LaCu2(0001) deposited on Ti2AlN(0001) was studied in r2SCAN+rVV10, where its work of separation W_sep equals 3.76 J m-2, its closest atomic contact across the interface equals 2.39 Å and its V_CPD equals -0.499 eV.
Within r2SCAN+rVV10, Sb2Te(0001) deposited on TaN(10-11) (P-6m2) is found to have a work of separation W_sep of 2.67 J m-2, a closest atomic contact across the interface of 2.77 Å and a V_CPD of 0.435 eV.
Ba2ZnN2(110) deposited on CuInSe2(101) was studied in r2SCAN+rVV10, where its work of separation W_sep equals 1.20 J m-2, its closest atomic contact across the interface equals 2.16 Å and its interface dipole Δ equals -2.57 eV.
trigonal Si3N4(10-10) deposited on AgLaOS(001) was studied in r2SCAN+rVV10, where its work of separation W_sep equals 1.58 J m-2, its closest atomic contact across the interface equals 2.14 Å and its interface dipole Δ equals 0.211 eV.